Calculated properties

Formula & Symmetry & Case & Method & Remark & Result \\
\hline
HfZrO4 & Pc & N on O's site next to Sc on Hf's site, polar orthorhombic phase, Hf and Zr in alternate (001) planes, charge +2, on the O site with 2 Hf at 2.04 to 2.13 Å and 1 Zr at 2.17 Å, atom: O with 1 N at 1.47 Å, 1 Sc at 2.12 Å, 1 Zr at 2.31 Å and 1 Hf at 2.64 Å, 1.5 Å from the defect & r²SCAN ΔSCF & such values missed their lab check & O 1s BE shift referenced to the same crystallographic site in the pristine host 2.23 eV; O 1s BE shift referenced to the mean over O sites in the pristine host 2.01 eV; initial-state O 1s binding-energy shift with respect to the corresponding site in the pristine crystal 2.22 eV; final-state relaxation contribution to the O 1s BE shift from the perfect-lattice value at the same site 0.01 eV \\
C & Fd$\bar{3}$m & complex of substitutional Mg and substitutional Be, lowest-energy configuration for each charge state & r2SCAN & - & algebraically smallest eigenvalue of P$_{ij}$, the elastic dipole tensor, in the -1 charge state with E$_{F}$ at the valence-band edge (positive if the crystal expands) 19.0 eV; middle eigenvalue of the elastic dipole tensor, charge state -1, E$_{F}$ at the valence band maximum (positive for lattice expansion) 31.5 eV; highest elastic dipole principal value for the defect with charge -1, Fermi level at the top of the valence band (expansion positive) 41.1 eV \\
monoclinic HfO$_{2}$ & - & complex of a Si-for-Hf substitution and an Al-for-Hf substitution, charge 0, spin 1/2, about C1 symmetry, nucleus: Hf with 7 O at 2.02 to 2.29 Å, 2.15 Å from the atom with the most spin & PBEsol on HSE06 geometries & a lower, rearranged state exists; the isotropic part lacks core polarization & A$_{iso}$(¹⁷⁷Hf) -9.96 MHz; axial part (A∥ − A$_{iso}$)/2 of the ¹⁷⁷Hf hyperfine tensor 1.33 MHz \\
amorphous oxide with a metal composition of In:Ga:Zn = 1:3:6 & - & 7 In atoms, defect-free, melt-quenched sample 6 & LAK on r²SCAN geometries & such values missed their lab check, which had only other elements; a learned potential made the glass & mean absolute ¹¹⁵In NQCC (C_Q) over all In nuclei 177 MHz; average absolute ¹¹⁵In NQCC (C_Q) across the 4 sites bonded to 5 O atoms 192 MHz; average absolute ¹¹⁵In NQCC (C_Q) across the 3 sites bonded to 6 O atoms 156 MHz \\